First-principles data

Within PBEsol, Si2GeC in Cm, No. 8 (under uniaxial strain of +2% in the [010] direction) is found to have a density of states within about 0.2 eV of the Fermi level of 0.170 states/eV per atom, an energy relative to the unstrained cell of 2.050 meV/atom and a uniaxial stress, positive in tension of 2.317 GPa.

LiAsO2 in R-3m, No. 166 (at the lattice parameters of LiSbO2) was studied in LDA, where its calculated band gap equals 0.5 eV.

ordered W0.25Mo0.75N in P2/m, No. 10 (-1.2% biaxial strain parallel to (010)) was studied in r²SCAN, where its longest distance from Mo to its first shell of neighbours equals 2.176 Å and its strain normal to the (010) plane equals 0.926 %.

NbTaS5 in Pm, No. 6 was studied in PBEsol (remark: doubtful: it includes the strain energy of another functional's geometry), where its formation energy equals -0.7 eV/atom.

NbTi3Si4 in Pm was studied in r2SCAN+rVV10, where its density of states within about 0.2 eV of the Fermi level equals 0.456 states/eV per atom.

Zr2ScKO6 in Pmm2, No. 25 was studied in SevenNet-0 (machine-learned potential), where its formation energy equals -3.0 eV/atom.

Within PBE, ordered In0.5Ga0.5N in Cm, No. 8 (under uniaxial strain of -1.5% in the [100] direction) is found to have a volume of 14 Å³/atom.

Within vdW-DF-C09, Al4Cu3Ni in P4/mmm, No. 123 (-1.5% biaxial strain parallel to (110)) is found to have a density of states within about 0.2 eV of the Fermi level of 0.214 states/eV per atom.

Within r2SCAN+rVV10, an isolated sheet of Sc2Ge2Se5 (ε_biax = +1% in plane) is found to have an electron affinity of 4.9 eV.

Within PBE, NbZrC2 in R-3m, No. 166 is found to have a density of states within about 0.2 eV of the Fermi level of 0.335 states/eV per atom and a mean Fermi velocity of 6.029 10⁵ m/s.

InBNSb in P3m1 (+0.75% biaxial strain in the (11-20) plane) was studied in PBE, where its density of states at the Fermi level equals 0.180 states/eV per atom, its energy relative to the unstrained cell equals 1.245 meV/atom and its mean in-plane stress, positive in tension equals 1.388 GPa.

BiInSb2 in P-4m2, No. 115 was studied in PBEsol, where its formation energy equals 0.2 eV/atom.

WRuTiN3 in Pm, No. 6 (at the lattice parameters of TiTaWN3) was studied in PBEsol, where its density of states within about 0.4 eV of the Fermi level equals 0.456 states/eV per atom.

Within PBE, thortveitite (Sc2Si2O7) in C2/m, No. 12 (-2% biaxial strain parallel to (001)) is found to have a calculated band gap of 4.3 eV.

Within PBE, Fe3Al in Fm-3m (remark: doubtful) is found to have a bulk modulus of 168 GPa. As measured, it has a bulk modulus of 136 GPa (298 K, isothermal).

ordered Hf0.25Ti0.75O2 in C2/m, No. 12 (+3% biaxial strain parallel to (100)) was studied in HSE06, where its calculated band gap equals 3.3 eV.